Nb4W3(0001) surface (space group #166), 6.5 Å film
functional: WC
remark: doubtful: it includes the strain energy of another functional's geometry
specific surface energy: 3.78 J m-2

Au2GaMg(10-10) surface (space group #194), 7.6 Å film
functional: PBEsol
work function Φ: 4.43 eV

2H-molybdenum disulfide, Cu_Mo, 12.5% Cu
functional: r2SCAN+D3(BJ)
a-axis lattice constant: 3.190 Å
lattice constant c: 12.27 Å
⟨d_NN⟩ (dopant site, 6-fold coordination): 2.408 Å
relative variation of the volume per atom: 0.686 %

CrNi3 (space group P4/mmm), neutral Ni vacancy (next to 12 Ni), 36-atom cell, Cr-rich
functional: HSE06
remark: doubtful: it includes the strain energy of another functional's geometry
defect formation enthalpy ΔH_f: 2.33 eV

Li2PtBr6 (space group P-31m), sheet, 3 layers
functional: HSE12s
ionization potential (IP): 8.01 eV

NaCN4H3O (space group #51)
functional: MS1
remark: doubtful
harmonic mean of the directional hole effective masses: 1.828 mₑ

MgPt2Si2 (space group #12), neutral C_i, 30-atom cell, from the pure elements
functional: r2SCAN
defect formation enthalpy ΔH_f: 2.47 eV

Cu2GeHgSSe3(0 1 0) surface (space group #8), 4.0 Å film
functional: HSE06
remark: doubtful: it includes the strain energy of another functional's geometry
specific surface energy: 0.33 J m-2

Cu2Cr3SbS8 (space group R-3m), Ag substituting for Cu, 1 in 4
functional: PBEsol
energy of substitution: 0.54 eV

Sc3Rh2Al (space group P4/mmm), (110) surface, 9.1 Å film
functional: HISS+SOC
calculated electronic band gap: 0.00 eV

Ti4VGe3 (space group I4/mcm), (101) surface, 6.6 Å film
functional: HSE06
remark: doubtful: it includes the strain energy of another functional's geometry
specific surface energy: 2.07 J m-2

silicon disulfide (SiS2) (space group #33), (0 1 0) face, 11.6 Å film
functional: optB88-vdW
electron affinity: 4.18 eV

MgPd9Zn2 (space group #123), Hg_Zn, 1 in 8
functional: PET-MAD-S 1.6 (machine-learned potential)
energy of substitution: 0.97 eV

Co2Hf2In, thin film exposing the (100) face, about 7 Å thick (on the ordered crystal's own axes), with Ir for the outermost Co
functional: PBEsol
work function Φ: 3.97 eV

Fe4Mn5NiPd2Pt4 (space group #10)
functional: PBEsol
remark: not the ground state
ΔH_f: -0.02 eV atom⁻¹

Mo2Nb2S3Se5 (space group #8), free-standing 2D crystal, 2 layers
functional: r2SCAN+rVV10
cleavage energy E_cl: 0.41 J m-2